Calculated properties

## Ru7Ta in P-6m2
r2SCAN results
incompressibility: 313 GPa

## HfTeSe in C2/m
r²SCAN+rVV10 results
principal EFG component Vzz at the Hf site: -6.75 ×10²¹ V/m²
EFG asymmetry parameter η at the Hf site: 0.17
size of the Hf NMR quadrupolar coupling CQ: 550 MHz
maximum hafnium nuclear quadrupole resonance (NQR) frequency: 118 MHz
principal EFG component Vzz at the Te site: -3.92 ×10²¹ V/m²
EFG asymmetry parameter η at the Te site: 0.57

## AlPd5Zr in P4/mmm
r2SCAN results
size of the Al NMR quadrupolar coupling CQ: 0.967 MHz
maximum aluminum nuclear quadrupole resonance (NQR) frequency: 0.290 MHz

## Hf2SbAs in R3m
r2SCAN results
C11: 182 GPa
C12: 69.1 GPa
C13: 96.9 GPa
C33: 195 GPa
C44: 100 GPa
C14: -20.3 GPa

## Ra3OsO7 in P4/mbm
r2SCAN results
E_form: -2.15 eV per atom

## Al4Ir5Nb in P4/mmm
r2SCAN results
unscreened Drude plasma energy: 5.35 eV
lowest bare plasma energy over all polarisations: 5.08 eV
percentage of solar radiation absorbed by an opaque slab: 47 %
visible transmittance T_vis at a film thickness of 10 nm: 28 %
width of the hyperbolic region: 0.00 eV
mean imaginary dielectric constant ε₂ due to interband transitions at wavelengths of 800 to 2500 nm: 16

## RuSn3Y3 in C2/m
r2SCAN results
saturation magnetization: 0.025 T
spin polarisation at the Fermi level: -10 %

## AlAu6Mg8 in R-3
r2SCAN results
5d-projected local density of states at the Fermi level per eV per gold atom: 0.040
3p-projected local density of states at the Fermi level per eV per aluminum atom: 0.55